First-principles data

Within LAK on r2SCAN geometries, an O atom (bonded to 2 In and 1 Ga; to 2 In and 2 Ga without the defect; 2.02 Å from the defect) at an O vacancy (charge 0; the missing O was bonded to 1 In, 1 Ga and 2 Zn; nearest metals Ga at 1.3 Å, Zn at 1.8 Å, Zn at 1.9 Å, In at 2.4 Å and In at 3.3 Å) in amorphous In-Ga-Zn-O (In:Ga:Zn = 2:3:1) (remark: such values missed their lab check; a learned potential made the glass) is found to have a quadrupole coupling C_Q of ¹⁷O of 3.96 MHz.

Within r²SCAN, an O atom (bonded to 3 In and 1 Zn at 2.04 to 2.39 Å) in a-InZnO (In:Zn = 5:1) (defect-free, quenched sample 3) (remark: such values missed their lab check; a learned potential made the glass) is found to have a quadrupole coupling C_Q of ¹⁷O of 3.77 MHz and a field-gradient asymmetry η of 0.23.

Within HSE06 on r2SCAN geometries, an O atom (bonded to 3 In and 1 Ga at 2.07 to 2.18 Å) in amorphous In-Ga-Zn-O (In:Ga:Zn = 10:1:1) (defect-free, quenched sample 5) (remark: such values missed their lab check; a learned potential made the glass) is found to have a quadrupole coupling C_Q of ¹⁷O of 3.25 MHz.

Within r²SCAN, an O atom (bonded to 3 Ga at 1.89 to 1.94 Å) in a-GaZnO (Ga:Zn = 1:1) (defect-free, quenched sample 8) (remark: such values missed their lab check; a learned potential made the glass) is found to have a quadrupole coupling C_Q of ¹⁷O of 6.25 MHz and a field-gradient asymmetry η of 0.60.

Within r²SCAN, an O atom (bonded to 4 In; 3.32 Å from the defect) at interstitial H (charge +1; as a hydroxyl; nearest metals Zn at 2.4 Å, In at 2.6 Å, In at 2.8 Å, In at 2.9 Å and In at 3.0 Å) in a-InZnO (In:Zn = 2:1) (remark: such values missed their lab check; a learned potential made the glass; the structure isn't a minimum in HSE06) is found to have a quadrupole coupling C_Q of ¹⁷O of -3.67 MHz and a field-gradient asymmetry η of 0.66.

Within r²SCAN, an O atom (bonded to 3 Ga; 3.43 Å from the defect) at interstitial H (charge -1; as a hydroxyl; nearest metals Zn at 2.5 Å, Ga at 2.5 Å, Ga at 2.5 Å, Ga at 2.6 Å and Ga at 2.8 Å) in a-GaZnO (Ga:Zn = 5:1) (remark: such values missed their lab check; a learned potential made the glass; metals trap two of the electrons; includes a lasting rearrangement of the glass) is found to have a quadrupole coupling C_Q of ¹⁷O of 4.73 MHz and a field-gradient asymmetry η of 0.46.

Within HSE06 on r2SCAN geometries, an O atom (bonded to 3 In and 1 Zn; 3.31 Å from the defect) at an O vacancy holding one H (charge -1; as H on metal; the missing O was bonded to 1 Ga and 3 Zn; nearest metals Zn at 1.7 Å, Ga at 2.1 Å, Zn at 2.5 Å, Zn at 2.8 Å and In at 2.8 Å) in amorphous In-Ga-Zn oxide (In:Ga:Zn = 2:1:2) (remark: such values missed their lab check; a learned potential made the glass; it may ionize in a larger cell; metals trap two of the electrons, and in HSE06 such forms are almost never as stable as charge +1) is found to have a quadrupole coupling C_Q of ¹⁷O of -2.74 MHz.

Within HSE06 on r2SCAN geometries, an O atom (bonded to 3 Ga and 1 Zn; 3.02 Å from the defect) at an O vacancy (charge 0; the missing O was bonded to 3 Ga; nearest metals Ga at 1.5 Å, Ga at 1.9 Å, Ga at 2.2 Å, Ga at 3.1 Å and Zn at 3.4 Å) in a-GaZnO (Ga:Zn = 2:1) (remark: such values missed their lab check; a learned potential made the glass; includes a lasting rearrangement of the glass) is found to have a quadrupole coupling C_Q of ¹⁷O of -2.16 MHz.

An O atom (bonded to 2 Ga and 1 Zn; 3.32 Å from the defect) at interstitial H (charge -1; as a hydroxyl; nearest metals Ga at 2.4 Å, In at 2.7 Å, Ga at 3.0 Å, Ga at 3.3 Å and Ga at 3.4 Å) in amorphous In-Ga-Zn-O (In:Ga:Zn = 1:4:1) was studied in r²SCAN (remark: such values missed their lab check; a learned potential made the glass; metals trap two of the electrons, and in HSE06 such forms are almost never as stable as charge +1; includes a lasting rearrangement of the glass), where its quadrupole coupling C_Q of ¹⁷O equals 4.76 MHz and its field-gradient asymmetry η equals 0.51.

An O atom (bonded to 1 In and 3 Zn; 3.17 Å from the defect) at an O vacancy with one H 3.8 Å away (charge -1; as H on metal; the missing O was bonded to 1 In, 1 Ga and 2 Zn; the metals nearest to the vacant site are Zn at 1.6 Å, In at 1.6 Å, Zn at 2.1 Å, Zn at 2.4 Å and Ga at 2.9 Å) in amorphous In-Ga-Zn-O (In:Ga:Zn = 1:1:4) was studied in HSE06 on r2SCAN geometries (remark: such values missed their lab check; a learned potential made the glass; it may ionize in a larger cell; metals trap two of the electrons, and in HSE06 such forms are almost never as stable as charge +1), where its quadrupole coupling C_Q of ¹⁷O equals 3.15 MHz.

An O atom (bonded to 2 In, 1 Ga and 1 Zn; 3.26 Å from the defect) at an O vacancy (charge 0; the missing O was bonded to 3 In and 1 Ga; nearest metals Ga at 1.6 Å, In at 2.0 Å, In at 2.6 Å, In at 2.6 Å and In at 3.6 Å) in amorphous In-Ga-Zn-O (In:Ga:Zn = 3:2:1) was studied in HSE06 on r2SCAN geometries (remark: such values missed their lab check; a learned potential made the glass), where its quadrupole coupling C_Q of ¹⁷O equals -1.97 MHz.

Within r²SCAN, an O atom (bonded to 4 In at 2.11 to 2.49 Å) in amorphous In-Ga-Zn-O (In:Ga:Zn = 5:1:3) (defect-free, quenched sample 5) (remark: such values missed their lab check; a learned potential made the glass; the sign means little, as η is near 1) is found to have a quadrupole coupling C_Q of ¹⁷O of -0.84 MHz and a field-gradient asymmetry η of 0.92.

An O atom (bonded to 1 In and 2 Ga at 1.79 to 2.12 Å) in a-InGaO (In:Ga = 1:5) (defect-free, quenched sample 4) was studied in r²SCAN (remark: such values missed their lab check; a learned potential made the glass), where its quadrupole coupling C_Q of ¹⁷O equals 5.28 MHz and its field-gradient asymmetry η equals 0.41.

An O atom (neighbours Ga at 1.96 Å (which has 5 O), In at 2.11 Å (5 O), In at 2.19 Å (5 O); 2.8 Å from the defect) at an O vacancy holding one H (charge +1; as H on metal; the missing O was bonded to 2 In and 1 Ga; nearest metals Ga at 1.9 Å, In at 2.1 Å, In at 2.4 Å, Ga at 3.0 Å and In at 3.1 Å) in a-InGaO (In:Ga = 2:1) was studied in r²SCAN (remark: such values missed their lab check; a learned potential made the glass), where its quadrupole coupling C_Q of ¹⁷O equals 4.33 MHz and its field-gradient asymmetry η equals 0.22.

Within r²SCAN, an O atom (bonded to 3 In and 1 Zn at 1.87 to 2.42 Å) in amorphous In-Ga-Zn-O (In:Ga:Zn = 2:1:1) (defect-free, quenched sample 8) (remark: such values missed their lab check; a learned potential made the glass) is found to have a quadrupole coupling C_Q of ¹⁷O of 2.44 MHz and a field-gradient asymmetry η of 0.17.

Within LAK on r2SCAN geometries, an O atom (bonded to 3 In and 1 Zn; 2.89 Å from the defect) at an O vacancy with one H 2.7 Å away (charge -1; as H on metal; the missing O was bonded to 1 Ga and 2 Zn; the metals nearest to the vacant site are Ga at 1.4 Å, Zn at 1.8 Å, Ga at 2.9 Å, Zn at 3.4 Å and Ga at 3.7 Å) in reduced-density amorphous InGaZnO₄ (ρ = 5.53 g cm⁻³) (remark: such values missed their lab check; a learned potential made the glass; metals trap two of the electrons, and in HSE06 such forms are almost never as stable as charge +1) is found to have a quadrupole coupling C_Q of ¹⁷O of -2.29 MHz.

Within r²SCAN, an O atom (bonded to 1 In and 2 Zn; 3.71 Å from the defect) at an O vacancy holding one H (charge +1; as H on metal; the missing O was bonded to 4 Zn; nearest metals Zn at 1.9 Å, Zn at 1.9 Å, Zn at 2.1 Å, Zn at 2.6 Å and Zn at 3.2 Å) in a-InZnO (In:Zn = 1:5) (remark: such values missed their lab check; a learned potential made the glass) is found to have a quadrupole coupling C_Q of ¹⁷O of -3.69 MHz and a field-gradient asymmetry η of 0.65.

An O atom (bonded to 2 Ga and 1 Zn; 3.53 Å from the defect) at interstitial H (charge -1; as H on metal; nearest metals Zn at 1.7 Å, Ga at 1.9 Å, Ga at 2.8 Å, In at 2.8 Å and Zn at 2.9 Å) in amorphous In-Ga-Zn oxide (In:Ga:Zn = 1:3:6) was studied in r²SCAN (remark: such values missed their lab check; a learned potential made the glass; usually not the lowest form at this charge), where its quadrupole coupling C_Q of ¹⁷O equals 5.20 MHz and its field-gradient asymmetry η equals 0.34.

An O atom (bonded to 3 In and 1 Zn; 3.14 Å from the defect) at an O vacancy (charge 0; the missing O was bonded to 3 In; nearest metals In at 1.7 Å, In at 1.9 Å, In at 2.0 Å, In at 3.6 Å and Zn at 3.7 Å) in amorphous In-Ga-Zn oxide (In:Ga:Zn = 3:1:1) was studied in LAK on r2SCAN geometries (remark: such values missed their lab check; a learned potential made the glass), where its quadrupole coupling C_Q of ¹⁷O equals 1.58 MHz.

Within HSE06 on r2SCAN geometries, an O atom (bonded to 1 In and 2 Zn at 1.91 to 2.05 Å) in a-InZnO (In:Zn = 1:3) (defect-free, quenched sample 6) (remark: such values missed their lab check; a learned potential made the glass) is found to have a quadrupole coupling C_Q of ¹⁷O of 4.29 MHz.

Within HSE06 on r2SCAN geometries, an O atom (bonded to 1 In and 2 Ga at 1.86 to 2.24 Å) in amorphous In-Ga-Zn oxide (In:Ga:Zn = 1:3:2) (defect-free, quenched sample 8) (remark: such values missed their lab check; a learned potential made the glass) is found to have a quadrupole coupling C_Q of ¹⁷O of 3.89 MHz.

Within HSE06 on r2SCAN geometries, an O atom (bonded to 3 In and 1 Zn; 3.24 Å from the defect) at interstitial H (charge -1; as H on metal; nearest metals Zn at 1.9 Å, In at 1.9 Å, Zn at 2.1 Å, Zn at 2.2 Å and In at 3.4 Å) in amorphous In-Ga-Zn-O (In:Ga:Zn = 2:1:3) (remark: such values missed their lab check; a learned potential made the glass; usually not the lowest form at this charge; includes a lasting rearrangement of the glass) is found to have a quadrupole coupling C_Q of ¹⁷O of -1.01 MHz.

Within HSE06 on r2SCAN geometries, an O atom (bonded to 2 In and 2 Ga at 1.83 to 2.50 Å) in amorphous In-Ga-Zn oxide (In:Ga:Zn = 1:2:1) (defect-free, quenched sample 7) (remark: such values missed their lab check; a learned potential made the glass) is found to have a quadrupole coupling C_Q of ¹⁷O of -3.46 MHz.

Within HSE06 on r2SCAN geometries, an O atom (bonded to 4 Zn; 3.98 Å from the defect) at interstitial H (charge -1; as H on metal; nearest metals Zn at 1.6 Å, In at 2.2 Å, Zn at 2.4 Å, Zn at 3.1 Å and In at 3.3 Å) in a-InZnO (In:Zn = 1:2) (remark: such values missed their lab check; a learned potential made the glass; usually not the lowest form at this charge; the sign means little, as η is near 1) is found to have a quadrupole coupling C_Q of ¹⁷O of 1.93 MHz.

Within r²SCAN, an O atom (neighbours Ga at 1.82 Å (which has 4 O), Ga at 2.08 Å (4 O), In at 2.15 Å (6 O), In at 2.27 Å (6 O); 2.36 Å from the defect) at an O vacancy (charge 0; the missing O was bonded to 1 In and 2 Ga; nearest metals In at 1.5 Å, Ga at 1.8 Å, Ga at 2.5 Å, Ga at 3.0 Å and Ga at 3.6 Å) in amorphous In-Ga oxide (In:Ga = 1:1) (remark: such values missed their lab check; a learned potential made the glass) is found to have a quadrupole coupling C_Q of ¹⁷O of -3.27 MHz and a field-gradient asymmetry η of 0.20.

An O atom (bonded to 2 Ga and 1 Zn; 2.85 Å from the defect) at an O vacancy holding one H (charge -1; as H on metal; the missing O was bonded to 2 Ga and 1 Zn; nearest metals Ga at 1.5 Å, Ga at 1.7 Å, Zn at 2.1 Å, Zn at 3.2 Å and Zn at 3.4 Å) in amorphous In-Ga-Zn-O (In:Ga:Zn = 1:1:2) was studied in r²SCAN (remark: such values missed their lab check; a learned potential made the glass; metals trap two of the electrons, and in HSE06 such forms are almost never as stable as charge +1), where its quadrupole coupling C_Q of ¹⁷O equals 5.62 MHz and its field-gradient asymmetry η equals 0.56.

An O atom (bonded to 4 In; 2.72 Å from the defect) at interstitial H (charge -1; as a hydroxyl; nearest metals In at 2.5 Å, In at 2.5 Å, In at 2.8 Å, In at 3.0 Å and In at 3.3 Å) in a-InGaO (In:Ga = 3:1) was studied in r²SCAN (remark: such values missed their lab check; a learned potential made the glass; it may ionize in a larger cell; metals trap two of the electrons, and in HSE06 such forms are almost never as stable as charge +1; includes a lasting rearrangement of the glass), where its quadrupole coupling C_Q of ¹⁷O equals -1.89 MHz and its field-gradient asymmetry η equals 0.51.